First-principles data

According to HSE06 hybrid DFT, a neutral Ba vacancy in BaPt2Zn2 (I4/mmm) (25-atom cell) has a density of electronic states g(E) within roughly 0.4 eV on either side of the Fermi level of 0.286 states/eV per atom. According to r2SCAN meta-GGA, Nb_{Mo} in TiMoN2 (P63/mmc) (substitution level 1/8) has a density of electronic states g(E) within roughly 0.4 eV on either side of the Fermi level of 0.424 states/eV per atom. According to AM05, a neutral Al vacancy (site 3 of 5) in La2AgAl7 (P-4m2) (40-atom cell) has a density of electronic states g(E) within roughly 0.4 eV on either side of the Fermi level of 0.335 states/eV per atom. According to DFT-LDA, PtCoMn4 (P21/m) (remark: doubtful: the run may have ended in a false, metastable or unconverged electronic or spin state) has a density of electronic states g(E) within roughly 0.4 eV on either side of the Fermi level of 1.646 states/eV per atom and a maximum spin magnetic moment on a single atom of 0.000 μB. According to r2SCAN meta-GGA, neutral V_{Sc} (next to 2 C and 1 N) in Sc4CN (C2/m) (36-atom supercell) has a density of electronic states g(E) within roughly 0.4 eV on either side of the Fermi level of 0.621 states/eV per atom. According to HSE06 hybrid DFT, Sn_{In} in TiVInC (P-3m1) (substitution level 1/8) has a density of electronic states g(E) within roughly 0.4 eV on either side of the Fermi level of 0.389 states/eV per atom. At the r2SCAN meta-GGA level, a neutral Y-on-Bi antisite in Y2Ge2Bi (P4/mbm) (30-atom cell) shows a density of electronic states g(E) within roughly 0.4 eV on either side of the Fermi level of 0.479 states/eV per atom. According to r2SCAN meta-GGA, Cu_{Ni} (next to 6 Au, 2 In and 3 Ni) in Ni2AuIn2 (P3m1) (substitution level 1/12) has a density of electronic states g(E) within roughly 0.4 eV on either side of the Fermi level of 0.505 states/eV per atom. According to DFT (PBEsol), neutral V_{Ti} in Ti6CN (P-31c) (48-atom supercell) has a density of electronic states g(E) within roughly 0.4 eV on either side of the Fermi level of 0.969 states/eV per atom. At the DFT (PBEsol) level, neutral Ir_{Rh} in La2Ir3RhSi4 (P-4m2) (40-atom supercell) shows a density of electronic states g(E) within roughly 0.4 eV on either side of the Fermi level of 0.420 states/eV per atom. According to HSE06 hybrid DFT, a vanadium atom occupying a Mo lattice site (site 4 of 4) in W5Mo7 (P2/m) (substitution level 1/14) has a density of electronic states g(E) within roughly 0.4 eV on either side of the Fermi level of 0.381 states/eV per atom. According to MS1, a vanadium atom occupying a Ti lattice site in HfGa2-type TiAl2 (substitution level 1/8) has a density of electronic states g(E) within roughly 0.4 eV on either side of the Fermi level of 0.458 states/eV per atom.